Simulation summary

Calculations on Al3In3As2Sb4 (P3m1) (on the lattice of In3Al3P2Sb4) with DFT-r2SCAN yield a mean NN distance of 2.617 Å and a mean bond length between the As site and its 4 nearest neighbours of 2.596 Å.

With DFT-r2SCAN, we obtain for nickel silicide (NiSi2) (Pnnm) (on the lattice of PtSi2) a mean NN distance of 2.383 Å and a mean bond length between the Ni site and its 8 nearest neighbours of 2.530 Å.

With DFT-r2SCAN, we obtain for HfTi3C3N (Amm2) (on the lattice of Ti3NbC3N) a mean NN distance of 2.146 Å and a mean bond length between the Hf site and its 6 nearest neighbours of 2.213 Å.

With DFT-r2SCAN, we obtain for scandium oxide (Sc2O3) (Immm) (on the lattice of Ti2O3) a mean NN distance of 2.004 Å and a mean bond length between the Sc site and its 6 nearest neighbours of 2.022 Å.